Simulation summary

According to revPBE, LiScSeTe (No. 160) (remark: doubtful: the cell and its end members may not have kept one structure) has an energy of mixing ΔE_mix (reference states: LiScTe₂ and LiScSe₂, both in space group R3m) of 23.43 meV atom⁻¹.